Computed values

- HfO2 in Pca21, C on O's site, charge -2, at a 4-fold site of O, C1 symmetry, local vibrational mode: the only one: HSE06 at r2SCAN's lattice (remark: its lab check passed, but had no case like this) ω_harm 870 cm⁻¹
- H–Ge(111) (one Ge–H bond per surface Ge), band of the antisymmetric deformation of CH3 bonded to N (mixed with the umbrella of CH3 bonded to N; 12 modes per cell) at the reacting site after the step Ge-H* + Hf(NMe2)4 → Ge-Hf(NMe2)3* + HNMe2, cell covering 1.2 square nanometres: r2SCAN+rVV10 (remark: the product may have lower forms) ω_harm (intensity-weighted mean) 1479 cm⁻¹, harmonic wavenumber after deuteration (H → D) 1061 cm⁻¹
- SiO₂(101) (α-cristobalite, 4.9 single silanols/nm²), band of the O-H stretch of OH bonded to Y (one mode per cell) at the reacting site before the step Y-O-H* + HfCl4 → Y-O-HfCl3* + HCl (earlier: YCp3 binds at O-H and loses Cp as CpH, then H2O replaces the grafted group's Cp with OH, releasing CpH (twice)), cell covering 1.6 square nanometres: rev-vdW-DF2 (remark: such values missed their lab check in r2SCAN+rVV10; one OH had gained or lost an atom beforehand, which the equation doesn't show) harmonic vibrational wavenumber ν̃ 3800 cm⁻¹
- bare Ru(0001) surface, band of the bend of CH bonded to two C and Ru (the 6th highest in wavenumber of 7 such; 3 modes per cell) at the reacting site after the step RuCp2 → Ru(C5H5)* + C5H5*, cell covering 1.0 square nanometres: PBEsol (remark: such values missed their lab check in r2SCAN+rVV10; the product may have lower forms) ω_harm (intensity-weighted mean) 850 cm⁻¹
- hydroxyl-covered (0001) facet of hexagonal-phase La₂O₃ (10.0 OH/nm²), band of the O-H stretch of weakly hydrogen-bonded OH bonded to three La (one mode per cell) at the reacting site after the step O-H* + SiMe3(NMe2) → O-SiMe3* + HNMe2, cell covering 1.2 square nanometres: PBEsol (remark: such values missed their lab check in r2SCAN+rVV10; one of several forms of this termination; the product may have lower forms) harmonic vibrational wavenumber ν̃ 3655 cm⁻¹
- ZB indium phosphide, P_{In}–Cd_{In} complex, charge -1, C1 symmetry, local vibrational mode: the highest of 10: HSE06 at r2SCAN's lattice vibrational wavenumber in the harmonic approximation using a cell with 64 sites and a single k point 428 cm⁻¹
- amorphous InGaZnO4 with 6.9 OH per nm², band of the bend of OH bonded to Ga and In (mixed with the Si-O stretch of O bonded to Ga and Si; the higher in wavenumber of 2 such; one mode per cell) at the reacting site after the step O-SiH2(NHtBu)* + H2O → O-SiH2(OH)* + tBuNH2 (earlier: SiH2(NHtBu)2 binds at O-H and loses NHtBu as tBuNH2), 1.2 nm² cell: r2SCAN+rVV10 (remark: such values missed their lab check in r2SCAN+rVV10; one small patch, and a learned potential made the glass; the product may have lower forms) harmonic vibrational wavenumber ν̃ 999 cm⁻¹, harmonic wavenumber after deuteration (H → D) 747 cm⁻¹
- uncovered InAs(110), band of the Hf-Cl stretch of Cl bonded to Hf (the higher in wavenumber of 2 such; one mode per cell) at the reacting site after the step HfCl4 → HfCl3* + Cl*, cell covering 1.6 square nanometres: r2SCAN+rVV10 (remark: noisy force constants; the product may have lower forms) harmonic vibrational wavenumber ν̃ 408 cm⁻¹